First-principles data

Task: estimate the HSE06-D3(BJ)//r²SCAN+rVV10 with a CCSD(T) cluster correction result for the reaction Si-H* + MoO2Cl2 → Si-MoO2Cl* + HCl (ligand exchange on a hydrogen-ended surface) on H-terminated Si(100)-(2×1) with one H per dimer atom (1.18 nm² surface cell) (remark: not checked against measurements).
Answer: activation barrier relative to the adsorbed state 1.41 eV, energy barrier of the reverse surface reaction, from adsorbed products 0.67 eV and overall kinetic barrier for reaction and desorption (largest cumulative climb between any state and a later one) 1.41 eV

Task: estimate the r²SCAN+rVV10 result for iodoethane adsorbed on OH-terminated amorphous SiO2 (4.1 OH nm⁻²) (1.45 nm² supercell) (remark: not checked against measurements; one patch of a glass that a learned potential made; the slab has a lower form).
Answer: energy change on adsorption of the intact molecule (negative if bound) -0.75 eV

Task: estimate the LAK on r²SCAN geometries result for an In atom (bonded to 6 O; to 5 O without the defect; 3.30 Å from the defect) at interstitial H (charge -1; as H on metal; nearest metals In at 1.9 Å, In at 1.9 Å, In at 2.8 Å, In at 3.0 Å and In at 3.3 Å) in amorphous InGaO_x (In/Ga = 2/1) (remark: such values missed their lab check, which had only other elements; a learned potential made the glass; usually not the lowest form at this charge; includes a lasting rearrangement of the glass).
Answer: ¹¹⁵In quadrupole coupling C_Q (eQV_zz/h) -176 MHz

Task: estimate the DD-PBE0 on HSE06 geometries result for an Au(Si) center in beta-silicon nitride (charge 0, spin 1/2, about C1 symmetry, nucleus: Si with 4 N at 1.69 to 1.74 Å, 1.69 Å from the atom with the most spin, the lower in isotropic coupling's size of 2 such) (remark: the ground state is unsure; the isotropic part lacks core polarization).
Answer: ²⁹Si isotropic hyperfine coupling constant 11.6 MHz and anisotropic part b of the silicon-29 hyperfine interaction (where A∥ = a + 2b) -1.56 MHz